{"formula": "monoclinic-phase (001) HfO2 on top of a-SiO2", "case": "O vacancy with 2 Al in place of 2 Hf beside it (charge +2; 1.2 Å into the monoclinic HfO2 from the interface; nearest its centre are O at 2.2 Å, O at 2.2 Å and O at 2.3 Å) in a stack", "xc": "PBEsol on HSE06 geometries", "remark": "atoms' shifts narrowly missed their lab check; one small model of the interface; atoms move off their sites", "initial-state O 1s binding-energy shift caused by the defect (one atom 3.0 Å from the defect's centre) [eV]": 0.57, "initial-state Hf 4f binding-energy shift caused by the defect (one atom 3.0 Å from the defect's centre) [eV]": 0.49, "initial-state O 1s binding-energy shift caused by the defect (one atom 3.3 Å from the defect's centre) [eV]": 0.57, "initial-state O 1s binding-energy shift caused by the defect (one atom 3.4 Å from the defect's centre, the 4th highest in value of 4 sorts there) [eV]": -0.18, "initial-state O 1s binding-energy shift caused by the defect (one atom 3.4 Å from the defect's centre, the 3rd highest in value of 4 sorts there) [eV]": 0.13, "initial-state O 1s binding-energy shift caused by the defect (one atom 3.4 Å from the defect's centre, the 2nd highest in value of 4 sorts there) [eV]": 0.27}